formula; system; functional; remark; maximum energy along the proposed reaction path, relative to the gas-phase reactant [eV]
reaction Al(CH3)2(Cp)* → Al(CH3)2* + (Cp)* on Al-terminated NiAl(100); -; r2SCAN+rVV10//rev-vdW-DF2; "the same calculation in rev-vdW-DF2 missed its lab check; no saddle was found on the path"; -2.68
reaction AlH3(N(CH3)3)* → AlH3* + N(CH3)3* on Al/Co-terminated CoAl(110) precovered with 6.6 Cl per nm²; 0.91 nm² surface supercell; optB88-vdW//rev-vdW-DF2; "the same calculation in rev-vdW-DF2 missed its lab check on clean surfaces' barriers; no saddle was found on the path"; -1.72